First-principles data

Formula; System; Theory; Remark; Result
hydroxylated α-Al₂O₃(0001) (15.3 bridging OH/nm²); "C atom (in C13H17HfO; bonded to H, 2 C and Hf; C-C 1.41 to 1.42 Å, C-Hf 2.55 Å; one of 4 alike) of the adsorbed product of the step O-H* + Hf(MeCp)2Me(OMe) → O-Hf(MeCp)2(OMe)* + CH4, 0.73 nm⁻² coverage"; PBEsol ΔSCF on r2SCAN+rVV10 geometries; "its lab check passed, but had no case like this; the product may have lower forms"; C 1s BE (vs. E_vac of the adsorbate-free surface, one-point calibration to experiment) 288.22 eV
Si₀.₅Ge₀.₅(100)-(2×1) with the dangling bond of every dimer atom saturated by one H; "C atom (in C4H9O; bonded to 2 H and 2 C; one of 2 alike) of reacted butanal (turned into C4H9O (with H from the slab, on Si)), 0.82 nm⁻² coverage"; PBEsol ΔSCF on r2SCAN+rVV10 geometries; "one random arrangement of the alloy; other products may be lower"; C 1s BE (vs. E_vac of the adsorbate-free surface, one-point calibration to experiment) 289.20 eV
Ru(0001) (clean surface); "C atom (in C13H17HfO; bonded to 3 C and Hf; one of 2 alike) of reacted Hf(MeCp)2Me(OMe) (split into C13H17HfO (on Ru) and CH3 (on Ru)), 0.63 nm⁻² coverage"; PBEsol ΔSCF on r2SCAN+rVV10 geometries; "its lab check passed, but had no case like this; other products may be lower"; EB(C 1s) (EF = 0, calibrated to one experimental line) 284.78 eV
clean (001)-oriented monoclinic HfO₂ surface; "C atom (in C2H5O; bonded to 2 H, O and C) of reacted EtOH (split into C2H5O (on Hf) and H (on O)), 0.95 nm⁻² coverage"; HSE06 ΔSCF on r2SCAN+rVV10 geometries; "its lab check passed, but had no case like this; the surface is metastable, as it has a lower form; other products may be lower"; C 1s BE (vs. E_vac of the adsorbate-free surface, one-point calibration to experiment) 291.83 eV
Al(111) (clean surface); C atom (bonded to 2 C and N) of intact adsorbed aniline, 0.91 nm⁻² coverage; PBEsol ΔSCF on r2SCAN+rVV10 geometries; its lab check passed, but had no case like this; EB(C 1s) (EF = 0, calibrated to one experimental line) 286.09 eV
non-crystalline InGaZnO₄ carrying 6.9 OH per nm² of surface; "C atom (bonded to 3 H and Al; C-Al 1.95 Å) of intact adsorbed AlMe2Cl, 0.86 nm⁻² coverage"; HSE06 ΔSCF on r2SCAN+rVV10 geometries; "its lab check passed, but had no case like this; one small patch, and a learned potential made the glass; the surface is metastable, as it has a lower form; a bond of the surface opens"; C 1s BE (vs. E_vac of the adsorbate-free surface, one-point calibration to experiment) 288.24 eV
Si(100)-(2×1) with the dangling bond of every dimer atom saturated by one H; "C atom (in C3H6O2; bonded to 3 H and C) of reacted EtCOOH (inserted into a surface Si-Si bond), 0.85 nm⁻² coverage"; HSE06 ΔSCF on r2SCAN+rVV10 geometries; other products may be lower; C 1s BE (vs. E_vac of the adsorbate-free surface, one-point calibration to experiment) 289.96 eV
W(110) (clean surface); "C atom (in C4H9S; bonded to 2 H, C and S) of reacted BuSH (split into C4H9S (on W) and H (on W)), 0.88 nm⁻² coverage"; r2SCAN ΔSCF on r2SCAN+rVV10 geometries; "its lab check passed, but had no case like this; other products may be lower"; EB(C 1s) (EF = 0, calibrated to one experimental line) 284.93 eV
α-cristobalite SiO2(101) with 4.9 Si-CH3 per nm²; "surface C atom (bonded to 3 H, and to C of the adsorbate; 1.8 Å above the adsorbate-free surface's top heavy atom) beside reacted acetylacetone (enol) (turned into C6H11O2 (with CH3 from the slab, on Si)), coverage 0.61 per nm²"; HSE06 ΔSCF on r2SCAN+rVV10 geometries; "its lab check passed, but had no case like this; other products may be lower"; C 1s BE (vs. E_vac of the adsorbate-free surface, one-point calibration to experiment) 289.56 eV
Cu(111) (clean surface); "C atom (in CO; bonded to O, and to 3 Cu of the surface) of reacted W(CO)6 (split into C5O5W (on Cu) and CO (on Cu)), 1.14 nm⁻² coverage"; RPBE ΔSCF on r2SCAN+rVV10 geometries; "its lab check passed, but had no case like this; other products may be lower"; EB(C 1s) (EF = 0, calibrated to one experimental line) 285.51 eV
bare (100) face of TiN; C atom (bonded to 2 H and 2 C) of intact adsorbed Si(nPr)Cl3, 0.86 nm⁻² coverage; r2SCAN ΔSCF on r2SCAN+rVV10 geometries; "its lab check passed, but had no case like this; at best metastable, as a reacted form is lower; a bond of the surface opens; the hole is probably overscreened in this small cell"; EB(C 1s) (EF = 0, calibrated to one experimental line) 285.91 eV
clean, distorted cubic TaN(100) surface; "C atom (bonded to 3 H and Si; one of 3 alike) of intact adsorbed SiMe3(NMe2), 0.65 nm⁻² coverage"; RPBE ΔSCF on r2SCAN+rVV10 geometries; "its lab check passed, but had no case like this; the thin slab distorts; the surface is metastable, as it has a lower form; the slab is probably too thin, so it may be 0.4 eV off; at best metastable, as a reacted form is lower; the hole is probably overscreened in this small cell"; EB(C 1s) (EF = 0, calibrated to one experimental line) 285.41 eV